VB<sub>3</sub> in C2/m, monoclinic by r²SCAN+rVV10 => calculated bandgap energy 0.00 eV
Zr<sub>2</sub>Ag<sub>3</sub> in I4/mmm, tetragonal by r2SCAN meta-GGA => electronic DOS in a window of about ±0.4 eV centered on the Fermi energy 0.453 states/eV per atom
(010) Nb<sub>4</sub>Ru<sub>5</sub>Co surface in C2/m, monoclinic, 8.4 Å film by HSE06 hybrid DFT => calculated bandgap energy 0.00 eV
BeZnCd<sub>2</sub>SeTe<sub>3</sub> in Cm, monoclinic by SG4 => orientationally averaged effective hole mass (harmonic average) 0.235 m_0, ΔH<sub>mix</sub> relative to BeZn<sub>3</sub>SeTe<sub>3</sub> (Cm) and BeCd<sub>3</sub>SeTe<sub>3</sub> (Cm) 6.735 meV/atom
(100) V<sub>10</sub>Mo surface in C2/m, monoclinic, 15.9 Å film by GGA-PBEsol => E<sub>vac</sub> − E<sub>F</sub> 3.73 eV
PdNi<sub>3</sub>In<sub>6</sub> in P3m1, trigonal, neutral interstitial C (C<sub>i</sub>), 30-atom cell by vdW-DF3-opt2 => electronic DOS in a window of about ±0.4 eV centered on the Fermi energy 0.337 states/eV per atom
(001) Sr<sub>3</sub>SeTe<sub>2</sub> surface in Immm, orthorhombic, 6.9 Å film by mBEEF (remark: doubtful: it includes the strain energy of another functional's geometry) => E<sub>surf</sub> 0.61 J m⁻²
wurtzite CuH, Hg atom occupying a Cu lattice site (Hg<sub>Cu</sub>), 1 in 18 by GGA-PBEsol => unit-cell parameter a 2.788 Å, c lattice constant 4.802 Å, mean distance between the dopant and its 4 nearest neighbours 2.187 Å, volume change per atom 3.681 %